Simulation summary

ZrPtAl in P-62c
functional: r²SCAN
states at the Fermi level: 0.64 per eV per atom

La2ScRh4P3 in P-4m2
functional: r²SCAN
states at the Fermi level: 0.60 per eV per atom